Simulation summary

hybrid DFT (HSE06) run on bixbyite Sc2O3, Er-on-Sc substitution, on the 24d site with 6 O neighbours at a mean 2.12 Å finished: distance between Er and its nearest neighbor O in the 0 charge state = 2.18 Å, Er off-site displacement, q = 0 = 0.03 Å
hybrid DFT (HSE06) run on alpha-Ga2O3 (#167), Er-on-Ga substitution (remark: this charge state isn't settled) finished: distance between Er and its nearest neighbor O in the +2 charge state = 2.05 Å, Er off-site displacement, q = +2 = 0.37 Å